Simulation summary

| compound | space group | case | method | result | experiment |
|---|---|---|---|---|---|
| GeInTe | No. 166 | - | hybrid DFT (HSE06) | calculated band gap 0.19 eV | - |
| CaCd2S3 | Imm2 | - | r2SCAN+rVV10 | V/N 26.8 Å³/atom | - |
| Cl<sub>5</sub>Cs<sub>2</sub>IrO | No. 107 | - | DFT (r2SCAN) | maximum on-site magnetic moment 0.75 μ_B; magnetization 0.00 T; energy by which FM order is favored over the best competing order -1 meV per magnetic atom | - |
| Cu2ZnSiTeS3 | Cm | - | DFT (r2SCAN) | ρ 4.65 g/cm^3; E<sub>compound</sub> − E<sub>competing</sub> phases 50 meV per atom; E<sub>coh</sub> per atom 3.65 eV atom⁻¹ | - |
| strontium phosphide | No. 122 | - | derived from AMSET without the carriers' screening of phonons (r2SCAN's bands fitted to HSE06's, with spin-orbit coupling), and from the phonons' Boltzmann equation (r2SCAN+rVV10) | maximum p-type thermoelectric figure of merit at 600 K (κ<sub>L</sub> scaled from 300 K) 0.232 | - |
| BaLaCuO2(BO3) | P4bm | - | DFT (r2SCAN) | formation energy from the elements -2.73 eV atom⁻¹ | - |
| BaBiCu | No. 194 | - | DFT-PBEsol | formation energy from the elements -0.56 eV atom⁻¹ | - |
| Ho2SeS2 | Immm | - | hybrid DFT (HSE06) | formation energy from the elements -2.26 eV atom⁻¹ | - |
| layered lithium chromium oxide | No. 166 | - | r2SCAN+U | bulk modulus B 139 GPa | bulk modulus = 161 GPa |
| magnesium thioaluminate | No. 166 | (0001) slab | r2SCAN+rVV10 | ionisation energy 5.60 eV | - |
| Ce2Ni3ZnSi4 | P-4m2 | (111) surface | DFT (r2SCAN) | work function Φ 3.65 eV | - |
| As<sub>4</sub>Ga<sub>2</sub>MgSi | No. 121 | - | DFT (r2SCAN) | BTE-calculated LTC along the a axis at 300 K using r2SCAN 21.41 W/m-K; κ<sub>lat</sub>,b (300 K, BTE, r2SCAN) 21.41 W/m-K; κ<sub>ph</sub> ∥ c (300 K, BTE, r2SCAN) 20.64 W/m-K; phonon mean free path at 50% cumulative lattice thermal conductivity at 300 K (BTE, r2SCAN) 230.0 nm; r2SCAN-BTE orientationally averaged lattice thermal conductivity at 300 K in the isotopically pure limit 21.41 W/m-K; four-phonon (4ph) share of scattering among the phonons responsible for heat transport at 300 K from the Peierls–Boltzmann equation in r2SCAN 9.3 % | - |
| CHf<sub>6</sub> | No. 164 | spin-orbit: if heavy | the bands' velocities (r2SCAN, with PBEsol's spin-orbit correction) | Drude plasma energy at the r2SCAN level, with any correction for the spin-orbit interaction 3.29 eV | - |
| Ag2TiTeO6 | R3 | - | r2SCAN+rVV10 | V/N 13.0 Å³/atom | - |
| O<sub>3</sub>TiTl<sub>2</sub> | No. 62 | - | hybrid DFT (HSE06) | calculated lowest direct bandgap 3.02 eV | - |
| O<sub>8</sub>SnTi<sub>3</sub> | No. 3 | - | DFT (r2SCAN) | high-frequency dielectric constant 5.88; lowest zone-centre optical mode frequency 135 cm^-1; max. Gamma-point phonon frequency (incl. LO/TO splitting) 827 cm^-1; mean polar phonon frequency 200 cm^-1 | - |